Calculated properties

| Crystal | Case | Functional | Remark | Result |
|---|---|---|---|---|
| Si₃H₈* dissociation to SiH₃SiH₂SiH₂* + H* over Si-terminated TiSi(210) (lattice constants b < c < a) | - | harmonic transition-state theory on RPBE//rev-vdW-DF2 | it probably has a faster way to split | log10 of the reaction probability per collision from the gas (300 °C) -1.0 |
| pristine p(2×2)-reconstructed Si(100) with buckled dimers | C atom (bonded to 3 H and N; one of 3 alike) of intact adsorbed NMe3, 0.85 nm⁻² coverage | r2SCAN on r2SCAN+rVV10 geometries | - | Bader charge of C (ground state) 0.21 e; Bader charge of C (with the core hole, counting its charge) -0.82 e; adsorbate's gain of Bader electrons with the core hole (which overstates the charge transfer) 0.22; range of the initial-state C 1s shifts over the like atoms (highest less lowest) 0.15 eV |
| gaseous GeMe(NH2) | name: amido(methyl)germanium | ωB97M-V//ωB97X-D3(BJ) | - | ground-state spin multiplicity 1 |
| non-crystalline In–Ga–Zn oxide with [In]:[Ga]:[Zn] = 1:3:2 | O atom (of a hydroxyl; neighbours Zn at 1.91 Å (which has 5 O), In at 2.10 Å (5 O); H at 0.981 Å; 0.98 Å from the defect) at interstitial H (charge -1; as a hydroxyl; nearest metals Zn at 2.4 Å, In at 2.7 Å, Ga at 2.7 Å, Zn at 2.7 Å and In at 2.8 Å) | r2SCAN | not checked against measurements; a learned potential made the glass; metals trap two of the electrons, and in HSE06 such forms are almost never as stable as charge +1; includes a lasting rearrangement of the glass; without the cell's charged background, about 0.2 eV higher per unit of positive charge; with the core hole its sign may differ | initial-state O 1s binding-energy shift (relative to its element's mean in the defect-free film) -0.50 eV; initial-state O 1s binding-energy shift (relative to the same atom without the defect) -0.56 eV |
| reaction Al(CH2CHCH2)(N(CH3)2)* → Al(N(CH3)2)* + CH2CHCH2* on Al/Rh-terminated RhAl(110) | - | optB88-vdW//rev-vdW-DF2 | the same calculation in rev-vdW-DF2 missed its lab check | activation barrier from the adsorbed reactant 0.72 eV |
| 3C-SiC | Gd_C defect | G₀W₀@r2SCAN + r2SCAN relaxation energies | an unsure finite-size correction; not converged with the cell's size; not checked against measurements; 4f levels left out | transition level above valence band (+4/+3) 0.24 eV; transition level above valence band (+3/+2) 1.08 eV |
| the aqueous cleavage of the Si-N bond of Si(NH2)2F-NHSiH3 (a cluster model of silicon nitride) by water | 2 further explicit waters, in pure water, associative path | DLPNO-CCSD(T)/CBS//B3LYP-D4 plus ωB97M-V/SMD solvation | this method missed its lab check | Gibbs energy of the reactant complex relative to the separated reactants (25 °C) 21.3 kJ/mol; Gibbs energy of the first transition state relative to the separated reactants (Si-O forms, 25 °C) 47.5 kJ/mol; Gibbs energy of the first intermediate relative to the separated reactants (adduct, 25 °C) 47.1 kJ/mol; Gibbs energy of the second transition state relative to the separated reactants (3 H transfers, 25 °C) 80.4 kJ/mol; Gibbs energy of the second intermediate relative to the separated reactants (adduct, 25 °C) -21.7 kJ/mol; Gibbs energy of the third intermediate relative to the separated reactants (adduct, 25 °C) 39.1 kJ/mol |
| uncovered (110) face of molybdenum | C atom (in C10H14CuO4; bonded to O and 2 C, and to Mo of the surface; one of 2 alike) of the adsorbed product of the step Cu(acac)2 → Cu(acac)* + acac*, 0.89 nm⁻² coverage | r2SCAN on r2SCAN+rVV10 geometries | the product may have lower forms | Bader charge of C (ground state) 0.41 e; Bader charge of C (with the core hole, counting its charge) -0.60 e; adsorbate's gain of Bader electrons with the core hole (which overstates the charge transfer) 0.86 |